MgHg2ZnTe3S (No. 8) by DFT-PBEsol => vt (polycrystal) 1.583 km/s, elastic Debye temperature θD 170.9 K